MACE-MPA-0 (machine-learned potential) run on CoNiAlAs [Pmc21] (remark: without LO-TO splitting) finished: top zone-centre optical mode = 334 1/cm
r²SCAN run on trigonal AlNbTi2C2 [P3m1], W substitutional on Nb (6-fold site), 1-in-8 replacement finished: electronic density of states near the Fermi level (within about 0.4 eV) = 0.308 states/eV per atom